DFT results

Q: What does DFT-r2SCAN give for Ru1 Y2 [Pnma, orthorhombic]?
A: The net magnetic moment is 0.00 μB per atom.

Q: What does DFT-r2SCAN give for CaMgZn [Amm2]?
A: The net magnetic moment is 0.00 μB per atom.

Q: What does r2SCAN+rVV10 give for Au4 F5 Na1 [I4/m, tetragonal]?
A: The net magnetic moment is 0.00 μB per atom.

Q: What does r2SCANh give for ZnHfN2 [P3m1]?
A: The net magnetic moment is 0.00 μB per atom.

Task: estimate the r2SCAN+D4 result for As4 Ge1 Te7 [P-3m1, trigonal].
Answer: net magnetic moment 0.00 μB per atom

Q: What does r2SCAN+rVV10 give for B1 Ba1 Na1 S3 [C2/m, monoclinic]?
A: The net magnetic moment is 0.00 μB per atom.

Q: What does DFT-r2SCAN give for FeBeB [Pnma]?
A: The net magnetic moment is 0.00 μB per atom.

Q: What does DFT-r2SCAN give for Ga2 Ti1 [I41/amd, tetragonal]?
A: The net magnetic moment is 0.00 μB per atom.

Task: estimate the DFT-r2SCAN result for As1 Ca1 Ge1 Ni2 [I4mm, tetragonal].
Answer: net magnetic moment 0.00 μB per atom

Task: estimate the DFT-r2SCAN result for As5 Fe12 [R32, rhombohedral].
Answer: net magnetic moment 1.69 μB per atom

Q: What does r2SCAN+rVV10 give for ScRuGe [P-62m]?
A: The net magnetic moment is 0.00 μB per atom.

Task: estimate the r2SCAN+rVV10 result for AgCdInPo3 [Cm].
Answer: net magnetic moment 0.00 μB per atom

Task: estimate the DFT-r2SCAN result for LuPaO4 [P4/mmm].
Answer: net magnetic moment 0.00 μB per atom

Task: estimate the r2SCAN+rVV10 result for F4 Hg1 Mg1 [C2/c, monoclinic].
Answer: net magnetic moment 0.00 μB per atom

Task: estimate the DFT-r2SCAN result for C2 Nb2 V1 [C2/m, monoclinic].
Answer: net magnetic moment 0.00 μB per atom

Task: estimate the DFT-r2SCAN result for Cs2PdBi2 [Cmcm].
Answer: net magnetic moment 0.00 μB per atom